First-principles data

At the r²SCAN level, tetragonal Sc4RhIr3 (space group I4/mmm, #139) shows a states at the Fermi level per eV per atom of its element (Sc 3d) of 0.11, a states at the Fermi level per eV per atom of its element (Rh 4d) of 0.38 and a states at the Fermi level per eV per atom of its element (Ir 5d) of 0.22.

At the r²SCAN level, Cr2MnAl (space group P4mm) shows a states at the Fermi level per eV per atom of its element (Cr 3d) of 0.66, a states at the Fermi level per eV per atom of its element (Mn 3d) of 0.65 and a states at the Fermi level per eV per atom of its element (Al 3p) of 0.12.

At the r²SCAN level, rhombohedral Sc4Pt3Ag (space group R-3m, #166) shows a states at the Fermi level per eV per atom of its element (Sc 3d) of 0.59, a states at the Fermi level per eV per atom of its element (Pt 5d) of 0.26 and a states at the Fermi level per eV per atom of its element (Ag 4d) of 0.052.

At the r²SCAN level, hexagonal ZrTiAl (space group P6_3/mmc, #194) shows a states at the Fermi level per eV per atom of its element (Zr 4d) of 1.06, a states at the Fermi level per eV per atom of its element (Ti 3d) of 1.37 and a states at the Fermi level per eV per atom of its element (Al 3p) of 0.19.

According to r²SCAN, MnPt6Sb (space group P4/mmm) has a states at the Fermi level per eV per atom of its element (Mn 3d) of 0.093, a states at the Fermi level per eV per atom of its element (Pt 5d) of 0.56, a states at the Fermi level per eV per atom of its element (Sb 5s) of 0.008 and a states at the Fermi level per eV per atom of its element (Sb 5p) of 0.089.

At the r²SCAN level, tetragonal La2MgIn5 (space group I4/mmm, #139) shows a states at the Fermi level per eV per atom of its element (La 5d) of 0.77, a states at the Fermi level per eV per atom of its element (La 4f) of 0.10, a states at the Fermi level per eV per atom of its element (In 5s) of 0.068 and a states at the Fermi level per eV per atom of its element (In 5p) of 0.30.

At the r²SCAN level, Ta2CuAu (space group P4mm) shows a states at the Fermi level per eV per atom of its element (Ta 5d) of 0.93, a states at the Fermi level per eV per atom of its element (Cu 3d) of 0.13 and a states at the Fermi level per eV per atom of its element (Au 5d) of 0.12.

According to r2SCAN+rVV10, SrHf4Se8 (space group R-3m) has a states at the Fermi level per eV per atom of its element (Sr 4d) of 0.15, a states at the Fermi level per eV per atom of its element (Hf 5d) of 0.76 and a states at the Fermi level per eV per atom of its element (Se 4p) of 0.085.

At the r²SCAN level, hexagonal HoPdIn (space group P-62m, #189) shows a states at the Fermi level per eV per atom of its element (Ho 5d) of 1.05, a states at the Fermi level per eV per atom of its element (Pd 4d) of 0.18, a states at the Fermi level per eV per atom of its element (In 5s) of 0.028 and a states at the Fermi level per eV per atom of its element (In 5p) of 0.78.

According to r²SCAN, cubic Ba3Rh4Zn4 (space group I-43m, #217) has a states at the Fermi level per eV per atom of its element (Ba 5d) of 0.039, a states at the Fermi level per eV per atom of its element (Rh 4d) of 0.096 and a states at the Fermi level per eV per atom of its element (Zn 3d) of 0.002.

According to r²SCAN, tetragonal Mg2CoRh5B2 (space group P4/mbm, #127) has a states at the Fermi level per eV per atom of its element (Co 3d) of 0.96, a states at the Fermi level per eV per atom of its element (Rh 4d) of 0.51 and a states at the Fermi level per eV per atom of its element (B 2p) of 0.14.

According to r²SCAN, YTi2In4 (space group I4/mmm) has a states at the Fermi level per eV per atom of its element (Y 4d) of 0.54, a states at the Fermi level per eV per atom of its element (Ti 3d) of 1.10, a states at the Fermi level per eV per atom of its element (In 5s) of 0.020 and a states at the Fermi level per eV per atom of its element (In 5p) of 0.20.

According to r²SCAN, tetragonal CaAu2GaGe (space group P4/nmm, #129) has a states at the Fermi level per eV per atom of its element (Ca 3d) of 0.39, a states at the Fermi level per eV per atom of its element (Au 5d) of 0.13, a states at the Fermi level per eV per atom of its element (Ga 4s) of 0.055, a states at the Fermi level per eV per atom of its element (Ga 4p) of 0.44, a states at the Fermi level per eV per atom of its element (Ge 4s) of 0.047 and a states at the Fermi level per eV per atom of its element (Ge 4p) of 0.63.

At the r²SCAN level, La4Rh2Zn5 (space group P2/m) shows a states at the Fermi level per eV per atom of its element (La 5d) of 1.00, a states at the Fermi level per eV per atom of its element (La 4f) of 0.12, a states at the Fermi level per eV per atom of its element (Rh 4d) of 0.37 and a states at the Fermi level per eV per atom of its element (Zn 3d) of 0.010.

According to r²SCAN, BaRhGa2 (space group Pmmn) has a states at the Fermi level per eV per atom of its element (Ba 5d) of 0.73, a states at the Fermi level per eV per atom of its element (Rh 4d) of 0.55, a states at the Fermi level per eV per atom of its element (Ga 4s) of 0.048 and a states at the Fermi level per eV per atom of its element (Ga 4p) of 0.48.

At the r²SCAN level, monoclinic Sc2V4Fe3C3 (space group C2/c, #15) shows a states at the Fermi level per eV per atom of its element (Sc 3d) of 0.40, a states at the Fermi level per eV per atom of its element (V 3d) of 0.75, a states at the Fermi level per eV per atom of its element (Fe 3d) of 0.51 and a states at the Fermi level per eV per atom of its element (C 2p) of 0.077.

At the r²SCAN level, monoclinic Ba3Ag2Ge4 (space group C2/m, #12) shows a states at the Fermi level per eV per atom of its element (Ba 5d) of 0.61, a states at the Fermi level per eV per atom of its element (Ag 4d) of 0.078, a states at the Fermi level per eV per atom of its element (Ge 4s) of 0.023 and a states at the Fermi level per eV per atom of its element (Ge 4p) of 0.62.

According to r²SCAN, trigonal Y2ZnGa3 (space group P3m1, #156) has a states at the Fermi level per eV per atom of its element (Y 4d) of 0.86, a states at the Fermi level per eV per atom of its element (Zn 3d) of 0.015, a states at the Fermi level per eV per atom of its element (Ga 4s) of 0.019 and a states at the Fermi level per eV per atom of its element (Ga 4p) of 0.26.

At the r²SCAN level, monoclinic MnAu6Sn (space group C2/m, #12) shows a states at the Fermi level per eV per atom of its element (Mn 3d) of 0.27, a states at the Fermi level per eV per atom of its element (Au 5d) of 0.076, a states at the Fermi level per eV per atom of its element (Sn 5s) of 0.083 and a states at the Fermi level per eV per atom of its element (Sn 5p) of 0.52.

At the r²SCAN level, orthorhombic Y4PdAu3 (space group Pmm2, #25) shows a states at the Fermi level per eV per atom of its element (Y 4d) of 0.88, a states at the Fermi level per eV per atom of its element (Pd 4d) of 0.074 and a states at the Fermi level per eV per atom of its element (Au 5d) of 0.044.

At the r²SCAN level, orthorhombic Pd14PtZn (space group Amm2, #38) shows a states at the Fermi level per eV per atom of its element (Pd 4d) of 1.18, a states at the Fermi level per eV per atom of its element (Pt 5d) of 1.33 and a states at the Fermi level per eV per atom of its element (Zn 3d) of 0.006.

According to r2SCAN+rVV10, tetragonal AgIn3As2Te2 (space group P-4m2, #115) has a states at the Fermi level per eV per atom of its element (Ag 4d) of 0.002, a states at the Fermi level per eV per atom of its element (In 5s) of 0.00, a states at the Fermi level per eV per atom of its element (In 5p) of 0.00, a states at the Fermi level per eV per atom of its element (As 4s) of 0.00, a states at the Fermi level per eV per atom of its element (As 4p) of 0.001 and a states at the Fermi level per eV per atom of its element (Te 5s) of 0.00.

According to r²SCAN, HfNbB4 (space group Immm) has a states at the Fermi level per eV per atom of its element (Hf 5d) of 0.27, a states at the Fermi level per eV per atom of its element (Nb 4d) of 0.78 and a states at the Fermi level per eV per atom of its element (B 2p) of 0.081.

According to r²SCAN, orthorhombic Fe5Pt6Al (space group Cmmm, #65) has a states at the Fermi level per eV per atom of its element (Fe 3d) of 0.78, a states at the Fermi level per eV per atom of its element (Pt 5d) of 0.21 and a states at the Fermi level per eV per atom of its element (Al 3p) of 0.20.